DFT results

When an extra Ag atom in amorphous Si4O5N2 (charge +1, mean over cells) is calculated with DFT-r2SCAN (remark: a learned potential made the glass), the q<sub>Bader</sub>(Ag) at the migration saddle is 0.78 e, the total magnetic moment at the transition state of migration is 0.0 μ_B, the nearest-neighbor distance of Ag at the transition state of migration is 2.39 Å and the saddle-point strain energy of the amorphous network during migration is 0.31 eV.
When Ag migration by the vacancy mechanism in MoP (P-6m2) (on Mo's site, paired with a vacancy of Mo) is calculated with DFT-r2SCAN (remark: a structure wasn't relaxed in its final electronic state), the QTAIM charge of Ag in the ground-state configuration is 0.25 e, the μ(Ag) in the lowest-energy state is 0 μ_B, the relaxation volume in the lowest-energy state is 3.9 Å³, the shortest Ag–P interatomic distance in the most stable configuration is 2.53 Å and the shortest Ag–Mo interatomic distance in the most stable configuration is 3.17 Å.
When silver in place of an nickel atom in amorphous Ni<sub>60</sub>Nb<sub>40</sub> (mean over sites) is calculated with DFT-r2SCAN (remark: a learned potential made the glass), the QTAIM charge of Ag is -0.70 e, the Bader region volume of the Ag atom is 17.1 Å³, the on-site magnetic moment of Ag is 0 μ_B and the distance between Ag and the closest atom is 2.48 Å.
We ran DFT-r2SCAN on an extra Ag atom in organosilicate glass (SiCOH) with CH2 as a quarter of its bridges (charge 0, mean over cells) (remark: the glass is a bond-switching model) and found that its q<sub>Bader</sub>(Ag) at the starting point of migration is 0.07 e, its total spin magnetic moment at the initial NEB endpoint is 1 μ_B, its closest-atom distance from Ag at the starting site for migration is 2.77 Å and its E<sub>strain</sub>(IS) of the amorphous host, migration is 0.01 eV.